DFT results

| compound | space group | system | method | remark | result | measured |
|---|---|---|---|---|---|---|
| GeSi6C | R3m, rhombohedral | +2.4% uniaxial strain along [1-100], other dimensions held | PET-OMat-S (machine-learned potential) | - | strain energy per atom 5.150 meV per atom; axial stress under uniaxial loading (tensile positive) 3.696 GPa | - |
| Sr2OI2 | Ibam, orthorhombic | - | r²SCAN | - | minimum optical phonon frequency ω_min at the Γ point (imaginary modes negative) 42.73 1/cm; ε_∞ (isotropic average) 3.652; directionally averaged long-wavelength refractive index 1.911 | - |
| BaHfN2 | I-42d, tetragonal | - | r2SCAN+D3(BJ) | - | formation energy per atom -1.55 eV/atom | - |
| Ti2CuAg3 | P-6m2, hexagonal | +1.5% biaxial strain in the (11-20) plane | SevenNet-l3i5 (machine-learned potential) | - | minimum optical phonon frequency ω_min at the Γ point (imaginary modes negative) -44.59 1/cm | - |
| Na2AgAuTe2 | P-6m2 | - | r²SCAN | - | formation energy per atom -0.62 eV/atom | - |
| Sc6YBiO12 | R-3 | - | HSEsol | - | minimum optical phonon frequency ω_min at the Γ point (imaginary modes negative) 20.59 1/cm | - |
| Ti3Mo2Pt | P4/mmm | at 6 GPa | GGA-PBEsol | without LO-TO splitting | highest phonon wavenumber at q = 0 (without LO–TO splitting) 309 1/cm | - |
| RhCdAuZn3 | I4/mmm, tetragonal | - | GGA-PBEsol | - | volume per atom 15.1 Å3/atom | - |
| Cs3TeO4F | P-43m, cubic | -1.5% biaxial strain in the (111) plane | r²SCAN | - | volume per atom 25.8 Å3/atom | - |
| ZrPd6In | P4/mmm | - | PET-OMat-S (machine-learned potential) | - | minimum optical phonon frequency ω_min at the Γ point (imaginary modes negative) 93.29 1/cm | - |
| Bi3SbSe6 | R3m | - | rVV10 | without LO-TO splitting | highest phonon wavenumber at q = 0 (without LO–TO splitting) 182 1/cm | - |
| Ti2HfBi | P4/mmm, tetragonal | on the lattice of Ti2TaBi | LDA | - | electronic density of states near the Fermi level (within about 0.2 eV) 1.049 states/eV per atom; average Fermi velocity 2.417 10⁵ m/s | - |
| foordite (tin niobate) | - | -4.5% biaxial strain in the (001) plane, other dimensions held | GGA-PBEsol | - | ε_s 48.5 | - |
| AsTaO4 | I4_1/a, tetragonal | - | GW (G₀W₀@HSE06) | - | calculated E_g 3.14 eV | - |
| Ti2GeSSe5 | P3m1, trigonal | - | rVV10 | - | C33 41.44 GPa; C44 10.50 GPa; ν_H 0.280 | - |
| Pd7Fe | Fm-3m, cubic | - | GGA-PBEsol | without LO-TO splitting | highest phonon wavenumber at q = 0 (without LO–TO splitting) 247 1/cm | - |
| ZrSn3Se8 | R-3m, rhombohedral | - | LDA | doubtful: it includes the strain energy of another functional's geometry | formation energy per atom -0.52 eV/atom | - |
| CaMn2O5 | Pmmn, orthorhombic | - | GGA-PBEsol | without LO-TO splitting | highest phonon wavenumber at q = 0 (without LO–TO splitting) 776 1/cm | - |
| PtCu | P4/mmm | - | OFR2 | - | calculated E_g 0.00 eV | - |
| monoclinic Y2O3 | C2/m | - | HSE06 | - | calculated E_g 5.63 eV | Y2O3 (Ia-3): band gap = 5.7 eV |
| SrLaZn2Ga2 | P-3m1, trigonal | - | GGA-PBEsol | - | electronic density of states near the Fermi level (within about 0.2 eV) 0.442 states/eV per atom; modulus of rigidity (Hill average) 33.51 GPa; polycrystalline Young's modulus (Hill) 82.17 GPa; C11 121.4 GPa; C12 14.68 GPa; C13 33.70 GPa | - |
| Y4Hg3Zn | P4/mmm, tetragonal | at 8 GPa | r²SCAN | - | volume per atom 22.5 Å3/atom | - |
| AgBC4N4 (silver tetracyanoborate) | P-43m, cubic | - | r²SCAN | - | calculated E_g 4.54 eV | - |
| Hg2ZnSeTe2 | I-4m2, tetragonal | - | HISS | - | m_e* 0.06 m0 | - |